DFT results

[PBEsol+DMFT] CuMoP2Se6 (space group C2, No. 5): max. long-lived d moment (PM state) = 2.701 μB, largest instantaneous d-shell moment m_inst = 2.973 μB
[PBEsol+DMFT] corundum-type vanadium sesquioxide (space group R-3c, No. 167): max. long-lived d moment (PM state) = 1.632 μB, largest instantaneous d-shell moment m_inst = 2.063 μB, quasiparticle mass renormalization = 4.913
[PBEsol+DMFT] ClSV (space group C2/m, No. 12), -0.8% strain applied along the [010] axis: max. long-lived d moment (PM state) = 0.701 μB, largest instantaneous d-shell moment m_inst = 1.899 μB, quasiparticle mass renormalization = 1.885
[PBEsol+DMFT] Co2NiPt (space group Amm2, No. 38), -3% isotropic strain within the (100) plane: max. long-lived d moment (PM state) = 0.968 μB, largest instantaneous d-shell moment m_inst = 1.667 μB, quasiparticle mass renormalization = 2.201
[PBEsol+DMFT] Ru2Si4Ti3V (space group Amm2, No. 38), +3% strain applied along the [010] axis: max. long-lived d moment (PM state) = 0.827 μB, largest instantaneous d-shell moment m_inst = 2.051 μB, quasiparticle mass renormalization = 1.454
[PBEsol+DMFT] Co2IrNi3Rh2 (space group Fmmm, No. 69): max. long-lived d moment (PM state) = 0.937 μB, largest instantaneous d-shell moment m_inst = 1.672 μB, quasiparticle mass renormalization = 1.997
[PBEsol+DMFT] Ca2Cr2N3 (space group C2/m): max. long-lived d moment (PM state) = 0.436 μB, largest instantaneous d-shell moment m_inst = 1.992 μB, quasiparticle mass renormalization = 1.405
[PBEsol+DMFT] Au3Pd3V2 (space group Fmmm, No. 69): max. long-lived d moment (PM state) = 2.856 μB, largest instantaneous d-shell moment m_inst = 3.109 μB
[PBEsol+DMFT] Cl4Cs2F2Mn (space group I4/mmm, No. 139): max. long-lived d moment (PM state) = 3.122 μB, largest instantaneous d-shell moment m_inst = 3.314 μB
[PBEsol+DMFT] Br6MgV (space group R-3, No. 148), +1.5% isotropic strain within the (0001) plane: max. long-lived d moment (PM state) = 1.177 μB, largest instantaneous d-shell moment m_inst = 1.869 μB, quasiparticle mass renormalization = 2.354
[PBEsol+DMFT] Cs2H6NiPd (space group P-3m1, No. 164): max. long-lived d moment (PM state) = 0.000 μB, largest instantaneous d-shell moment m_inst = 0.973 μB
[PBEsol+DMFT] C2CaFe2 (space group I4/mmm, No. 139), at a pressure of 4 GPa: max. long-lived d moment (PM state) = 0.192 μB, largest instantaneous d-shell moment m_inst = 1.680 μB, quasiparticle mass renormalization = 1.274